| Compound | Symmetry | Case | Theory | Remark | Number of unpaired spins in charge state +2 | Number of unpaired spins in charge state +1 | Number of unpaired spins in charge state 0 |
|---|---|---|---|---|---|---|---|
| Pt2SnS6 | C2/m | S on Sn's site | r²SCAN+rVV10 with HSE06 band edges | further charges may be stable | 0.00 | 1 | 0.00 |